DFT results

## orthorhombic ordered Ta0.25Nb0.75O2 (Cmmm, no. 65), uniaxial strain ∥ [001]: +1%, transverse dimensions constant
SevenNet-0 (machine-learned potential) results
energy relative to the unstrained cell: 0.934 meV/atom
uniaxial stress, positive in tension: 2.428 GPa

## antiperovskite Y3InC, biaxial ε∥ = +1.2%, (110) plane
GGA-PBEsol results
energy relative to the unstrained cell: 3.595 meV/atom
mean in-plane stress, positive in tension: 2.236 GPa

## tetragonal Li2FeCoP2 (P-4m2, no. 115), biaxial ε∥ = -0.5%, (001) plane
GGA-PBE results
energy relative to the unstrained cell: 0.565 meV/atom
mean in-plane stress, positive in tension: -1.214 GPa

## anatase titanium dioxide (I41/amd, no. 141), uniaxially strained by -1% along [001]
PET-OMAD-S (machine-learned potential) results
energy relative to the unstrained cell: 0.390 meV/atom
uniaxial stress, positive in tension: -1.106 GPa

## trigonal MoSeTe (P-3m1, no. 164), biaxial ε∥ = +2%, (0001) plane
PET-OMAD-S+D3(BJ) (machine-learned potential) results
energy relative to the unstrained cell: 9.492 meV/atom
mean in-plane stress, positive in tension: 3.592 GPa

## Hf3TiC4 (Pmmm), +2% biaxial strain in the (001) plane
PET-OMAD-S (machine-learned potential) results
energy relative to the unstrained cell: 14.38 meV/atom
mean in-plane stress, positive in tension: 9.545 GPa

## MgPbO2, two-dimensional crystal, -1.5% in-plane biaxial strain
GGA-PBEsol results
energy relative to the unstrained cell: 5.716 meV/atom
mean in-plane stress, positive in tension: -1.479 N/m

## orthorhombic BiSbSe2I2 (Pmn21, no. 31), ε_biax = -2.25% in the (010) plane, all other strains zero
PBE+D3(BJ) results
energy relative to the unstrained cell: 6.510 meV/atom
mean in-plane stress, positive in tension: -1.578 GPa

## La3YO6 (P3m1), -3% uniaxial strain along [1-100], other dimensions held
MACE-MPA-0 (machine-learned potential) results
energy relative to the unstrained cell: 8.687 meV/atom
uniaxial stress, positive in tension: -6.035 GPa

## monoclinic ordered Zr0.25Ti0.75O2 (Cm, no. 8), biaxial ε∥ = +2.4%, (100) plane
PET-OMat-S (machine-learned potential) results
energy relative to the unstrained cell: 10.41 meV/atom
mean in-plane stress, positive in tension: 5.125 GPa

## tetragonal Ba122, biaxial ε∥ = -1.2%, (001) plane
MACE-MPA-0 (machine-learned potential) results
energy relative to the unstrained cell: 1.424 meV/atom
mean in-plane stress, positive in tension: -1.001 GPa

## monoclinic ordered Sn0.375Si0.625 (Cm, no. 8), uniaxially strained by -3.6% along [100]
LDA results
energy relative to the unstrained cell: 12.66 meV/atom
uniaxial stress, positive in tension: -4.543 GPa

## tetragonal ordered Ga0.25Al0.75P0.5Sb0.5 (P-4m2, no. 115), biaxial ε∥ = +3%, (001) plane
SevenNet-l3i5 (machine-learned potential) results
energy relative to the unstrained cell: 11.27 meV/atom
mean in-plane stress, positive in tension: 2.374 GPa

## orthorhombic ordered In0.625Sc0.375N (Cmm2, no. 35), ε_biax = +1.5% in the (010) plane, all other strains zero
CHGNet 0.3.0+D3(BJ) (machine-learned potential) results
energy relative to the unstrained cell: 5.157 meV/atom
mean in-plane stress, positive in tension: 3.503 GPa

## orthorhombic ordered AlP0.5As0.25Sb0.25 (Pmm2, no. 25), uniaxial strain ∥ [010]: +2%, transverse dimensions constant
LDA results
energy relative to the unstrained cell: 3.825 meV/atom
uniaxial stress, positive in tension: 2.693 GPa

## perovskite cadmium metastannate, uniaxially strained by +1.5% along [010]
PET-OMat-S+D3(BJ) (machine-learned potential) results
energy relative to the unstrained cell: 1.724 meV/atom
uniaxial stress, positive in tension: 2.889 GPa